DFT results

Task: estimate the r2SCAN result for Cr₂Cu₅Ga₃ (P4/nmm, tetragonal).
Answer: V/N 13.0 A^3/atom

Q: What does r²SCAN+rVV10 give for MoH₂F₈ (P1, triclinic)?
A: The ρ is 3.09 g/cm³, the energy relative to competing phases is 42 meV/atom and the cohesive energy E_c is 3.91 eV atom⁻¹.

Task: estimate the r2SCAN result for the (221) Pb₂AlOsO₆ surface (Fm3̄m, cubic).
Answer: surface energy 1.07 J m⁻²

Task: estimate the r²SCAN+rVV10 result for LaAlSiS5 (P21/c).
Answer: E_f -1.48 eV atom⁻¹

Task: estimate the r²SCAN+rVV10 result for ZnInPTe (Pmn2₁, orthorhombic).
Answer: shear elastic modulus 29 GPa and tensile modulus 75 GPa

Q: What does r2SCAN give for Co6Ir (P63/m)?
A: The maximum local moment m_max is 1.95 Bohr magnetons, the saturation magnetisation μ_0M_s is 1.71 T, the Fermi-level spin polarization magnitude is 70 % and the min(E_non-FM) − E_FM is 128 meV per magnetic atom.

Q: What does HSE06 give for B₄₆C₁₃ (P1, triclinic)?
A: The calculated smallest direct gap is 3.90 eV.

Q: What does r²SCAN+rVV10 give for the (010) surface plane of niter (KNO₃)?
A: The surface energy is 0.30 J m⁻².

Q: What does r2SCAN give for Ti₄Nb₂Mn₆Sn (R3̄m, rhombohedral)?
A: The net spin moment is 0.18 μB/atom.

Q: What does r²SCAN+rVV10 give for Sn₂NbTe₆ (P2, monoclinic)?
A: The net spin moment is 0.00 μB/atom.

Q: What does r2SCAN give for NbFe2Rh3 (P-4m2)?
A: The calculated band gap is 0.00 eV.

Q: What does r2SCAN give for the (111) ScNi surface (Pm3̄m, cubic) (spin polarization neglected)?
A: The WF is 3.31 eV.

Task: estimate the AMSET (on r²SCAN's bands) result for CdZnSi₂As₄ (I4̄, tetragonal) (light: 638, lifetime: 1, gap: HSE06, bands: semilocal).
Answer: electron mobility in the cell 2771.1 cm²/Vs and hole mobility μ_p in the solar cell 272.9 cm²/Vs

Q: What does HSE06 give for Cs₂ZrMoO₆ (Fm3̄m, cubic)?
A: The calculated smallest direct gap is 2.60 eV.

Q: What does r2SCAN give for Zr₃Ti₂Mn₃ (Cm, monoclinic)?
A: The ρ is 6.12 g/cm³, the energy relative to competing phases is 54 meV/atom, the cohesive energy E_c is 4.56 eV atom⁻¹ and the electronic DOS g(E_F) is 0.81 per eV per atom.

Q: What does r2SCAN give for YMn₄Sn (F4̄3m, cubic)?
A: The shear elastic modulus is 38 GPa and the tensile modulus is 97 GPa.